Calculated properties

[PBE0-D3(BJ)] gas-phase reaction [Sr(OEt)2]2 → 2 Sr(OEt)2 (remark: not checked against measurements): dissociation enthalpy at 298 K = 234.7 kJ/mol, reaction entropy at 298 K and 1 bar = 207 J/(mol K)
[ωB97M(2)//PBE0-D3(BJ)] the gas-phase reaction [V(iPr)4]2 → 2 V(iPr)4 (remark: not checked against measurements; a ground state's spin is unsure; the dimer is a loose pair): dissociation enthalpy at 298 K = 15.4 kJ/mol